At the r2SCAN meta-GGA level, the rhombohedral La2Rh (0001) surface (R-3m, no. 166) shows a work function of 2.55 eV.
At the r²SCAN+rVV10 level, the (310) surface of Sc5Te4 (I4/m) shows a work function of 3.19 eV.
At the r2SCAN meta-GGA level, the (041) surface of ScGe2 (Cmcm) shows a work function of 4.49 eV.
According to r2SCAN meta-GGA, the cubic Nb6FeAl (210) surface (Pm-3, no. 200) has a work function of 4.10 eV.
According to r2SCAN meta-GGA, the tetragonal Fe4RhSi (001) surface (P4/mmm, no. 123) has a work function of 4.81 eV.
According to DFT (PBEsol), the tetragonal La4In2O (112) surface (I4/mmm, no. 139) has a work function of 3.30 eV.
At the r2SCAN meta-GGA level, the (010) surface of YSn2 (Cmmm) shows a work function of 4.39 eV.
According to r2SCAN meta-GGA, the cubic DyCd (111) surface (Pm-3m, no. 221) has a work function of 3.28 eV.
According to r2SCAN meta-GGA, the B2 ScRh (111) surface has a work function of 3.64 eV.
According to r²SCAN+rVV10, the rhombohedral Sn4As3 (0001) surface (R-3m, no. 166) has a work function of 4.64 eV.
According to r²SCAN+rVV10, the (001) surface of Sc3AuO (Imma) has a work function of 2.96 eV.
At the r2SCAN meta-GGA level, the rhombohedral Sc4Bi3Se (01-18) surface (R-3m, no. 166) shows a work function of 3.70 eV.
At the r2SCAN meta-GGA level, the orthorhombic YSc2O4 (130) surface (Cmcm, no. 63) shows a work function of 2.64 eV.
At the r²SCAN+rVV10 level, the (10-17) surface of SmThN2 (R-3m) shows a work function of 2.52 eV.
According to r2SCAN meta-GGA, the monoclinic Ba3Cu4As4 (41-1) surface (C2/m, no. 12) has a work function of 3.33 eV.
According to r2SCAN meta-GGA, the (10-1) surface of YZr4N6 (C2/m) has a work function of 2.31 eV.
According to r2SCAN meta-GGA, the (10-11) surface of Sc2SbS (P63/mmc) has a work function of 4.19 eV.
At the r2SCAN meta-GGA level, the orthorhombic NbCuSi (210) surface (Pnma, no. 62) shows a work function of 4.66 eV.
According to r2SCAN meta-GGA, the orthorhombic SrNiGe2 (131) surface (Cmcm, no. 63) (without spin polarization) has a work function of 3.54 eV.
According to r²SCAN+rVV10, the tetragonal Ti2CuSb3 (001) surface (P-4m2, no. 115) has a work function of 4.57 eV.
At the r2SCAN meta-GGA level, the tetragonal Sc4CoZn3 (110) surface (P4/mmm, no. 123) shows a work function of 3.89 eV.
At the r2SCAN meta-GGA level, the (10-12) surface of TiCrAs2 (P-3m1) shows a work function of 4.63 eV.
According to DFT (PBEsol), the (10-10) surface of TaCo3Ga2 (P-3m1) has a work function of 4.72 eV.
According to r²SCAN+rVV10, the CdI2-type germanium ditelluride (0001) surface has a work function of 5.10 eV.